Calculated properties

Crystal	Symmetry	Case	Functional	Remark	Result	experiment
gaseous HfI3	-	name: hafnium triiodide	r2SCAN-D4//ωB97X-D3(BJ)	not checked against measurements; probably a little low, as the bonds to iodine come out too short	vertical electron affinity 1.23 eV	-
wurtzite Ga₀.₇₅Sc₀.₂₅N alloyed with B at 2.08% of the cation sites	-	stress-free, Ga₃₅Sc₁₂BN₄₈ SQS supercell, one configuration	r2SCAN+rVV10	not checked against measurements	longitudinal sound speed along c at open circuit 7.36 km/s	-
[Au(H₂O)₂]⁺(aq) + NH₃(aq) ⇌ [Au(NH₃)(H₂O)]⁺(aq) + H₂O	-	-	ωB97M-V/SMD//B3LYP-D4 with 12 explicit outer waters plus a DLPNO-CCSD(T) correction found without them	the same calculation in ωB97M-V/SMD missed its lab check; the method's mean absolute error on like measurements is 2.3 log units	log10 of the binding constant at 25 °C 10.6	-
diamond cubic Si	Fd-3m	interstitial Re, net spin 0 μB at charge +1 and 1 μB at charge 0	HISS	this method missed its lab check	transition level above valence band (+1/0) 1.01 eV; transition level below conduction band (+1/0) 0.41 eV	Si (Fd-3m): defect level below the conduction band 0.35 eV (for Re, donor, probably interstitial), defect level below the conduction band 0.35 eV (for Re, donor, interstitial, DLTS)
surface dissociation step CCHCHCHC* + * → CCHCHCC* + H* on Al/Ni-terminated NiAl(110)	-	-	optB88-vdW//rev-vdW-DF2	the same calculation in rev-vdW-DF2 missed its lab check; a much lower path may exist	activation barrier from the adsorbed reactant 2.14 eV	-
free-standing (100) slab of antipolar orthorhombic (Pbca) HfO₂ with 6 cation layers	-	indexing cell: 10.0 × 5.2 × 5.0 Å, surface substitution: O → 2 Cl, count on each face: 1 per 26 Å² cell	r2SCAN+rVV10	not checked against measurements; the k-mesh can miss a band edge	electron affinity (from the bulk band edge, mean of both faces) 4.11 eV	-
gas-phase reaction LiCp → Li + Cp	-	-	ωB97M-V//PBE0-D3(BJ)	not checked against measurements	bond dissociation enthalpy at 298 K 365.1 kJ/mol; Gibbs energy of reaction at 298 K and 1 bar 320 kJ/mol; Gibbs energy of reaction at 500 K and 1 bar 289 kJ/mol; Gibbs energy of reaction at 700 K and 1 bar 259 kJ/mol	-
amorphous SiO₂ surface with Si-CH₃ species at an areal density of 4.1 nm⁻²	-	C atom (in a molecule with no bond to the surface; bonded to H and 2 C; one of 5 alike) of intact adsorbed SiPh(OMe)3, adsorbed at an areal density of 0.69/nm²	PBEsol ΔSCF on r2SCAN+rVV10 geometries	its lab check passed, but had no case like this; one small patch, and a learned potential made the glass	core-level C 1s binding energy (from the vacuum level of the adsorbate-free surface, calibrated to one measured line) 289.14 eV	-
adsorption structure of C₂H₂ on unterminated cubic TaN(100), distorted	-	molecular adsorption, coverage 0.65 nm⁻²	RPBE	the same calculation in r2SCAN+rVV10 missed its lab check; may include a relaxation of the slab itself; the thin slab distorts; the surface is metastable, as it has a lower form; a bond of the surface opens	adsorption energy (negative if bound) -1.73 eV	-
oxygen interstitial in melt-quenched amorphous InGaZnO₄ (3 K/ps)	-	at a site where it rests at charge 0 as a peroxide ion, with O bonded to Ga at 1.89 Å, Zn at 2.01 Å, Ga at 2.27 Å, and O bonded to Ga at 1.96 Å, Zn at 2.26 Å	r²SCAN	a learned potential made the glass; not checked against measurements, and a related check on crystals missed; the RPA puts such levels lower in energy; one site in one model	transition level below conduction band (0/-2) 0.78 eV	-
Si–O bond cleavage in Si(OSiH₃)₂(OH)-OSiH₃ (SiO₂ cluster model) by HF with H₃PO₄ in aqueous solution	-	associative mechanism, 3 additional explicit waters, preformed etchant complex at 1 mol/L	r2SCAN-D4/SMD//B3LYP-D4	this method missed its lab check; in ωB97M-V/SMD it lies below a neighboring minimum, so is no barrier from that side	Gibbs energy of the second transition state relative to the separated reactants (H transfer, 25 °C) 31.4 kJ/mol	-
amorphous Al2O3 with 7.2 OH per nm²	-	surface O atom (bonded to 2 H and Al; 0.1 Å below the adsorbate-free surface's top heavy atom) beside intact adsorbed MoF6, coverage 0.90 per nm²	HSE06 ΔSCF on r2SCAN+rVV10 geometries	its lab check passed, but had no case like this; one small patch, and a learned potential made the glass; the surface is metastable, as it has a lower form; includes a rearrangement of the slab; at best metastable, as a reacted form is lower; a bond of the surface opens	core-level O 1s binding energy (from the vacuum level of the adsorbate-free surface, calibrated to one measured line) 540.56 eV; core-level O 1s binding-energy shift (relative to the substrate's own line) 4.57 eV	-